DFT results

According to HISS, a neutral zirconium monovacancy (15-fold site) in Zr3InN (Cmcm) (30-atom simulation cell) has a DOS near EF (about ±0.4 eV) of 0.447 states/eV per atom.

At the r2SCAN+D4 level, a neutral S vacancy in Be2Hg2STe3 (Pmm2) (32-atom cell) shows a net magnetic moment of the simulation cell (spin only) of 0.000 Bohr magnetons and a maximum local spin moment of 0.000 Bohr magnetons.

At the r2SCAN level, U2Ir2Ga (P4/mbm) shows a net magnetic moment μ of 0.7 μB/atom.

At the r2SCAN level, a neutral Sb-on-In antisite (site 3 of 5) in In5AlAs2Sb4 (Pm) (24-atom cell) shows an average outward displacement of the defect's nearest neighbors of 0.108 Å and a maximum displacement of a host atom from its unrelaxed position of 0.262 Å.

According to HSE06, Pd5Ag2CuAuSn3 (Cm) has a computed band gap of 0.0 eV.

At the rev-vdW-DF2 level, TaPd2Cu (P4/mmm) shows a computed band gap of 0.0 eV.

At the HSE06 level, Te substituting for Se (site 1 of 2) in Y8C3NSe4 (R-3m) (1 in 8) shows a DOS near EF (about ±0.4 eV) of 0.151 states/eV per atom.

At the r2SCAN level, MgCd4S3TeSe (Pm) shows an effective mass of electrons of 0.16 mₑ.

At the HISS level, the (10-10) surface of Fe2Co3Ge (P-3m1) (3.4 Å film) (remark: doubtful: it includes the strain energy of another functional's geometry) shows a surface energy γ of 2.4 J m-2.

According to PBEsol, a tellurium atom occupying an iodine lattice site in γ-Ag3SI (sublattice concentration 1/9) has an energy of substitution of 1.0 eV.

According to r2SCAN, a calcium atom occupying a tantalum lattice site in C15 Laves phase TaV2 (sublattice concentration 1/8) has an a of 7.182 Å, a mean distance between the dopant and its 16 nearest neighbours of 3.121 Å and a change in cell volume per atom of 3.445 %.

At the r2SCAN+SOC level, rhodium on a lattice site in Nb (sublattice concentration 1/32) shows a DOS near EF (about ±0.4 eV) of 1.266 states/eV per atom.

At the HSE06 level, a freestanding sheet of In2PbF4 (I4/mmm) (2-layer) shows a VBM depth below vacuum of 4.8 eV.

At the r2SCAN level, a freestanding sheet of VSn2PtS8 (Cm) (2-layer) shows a net magnetic moment μ of 0.1 μB/atom.

At the MS-B86bl level, Re substituting for Sc in rock-salt ScSe (Fm-3m) (6.25% Re) shows a DOS near EF (about ±0.4 eV) of 0.545 states/eV per atom.

At the HSE06 level, a neutral gallium monovacancy (site 4 of 6) in Ga6Al2N3As5 (P1) (32-atom simulation cell) shows a computed HOMO-LUMO energy gap ΔEHL of 0.000 eV.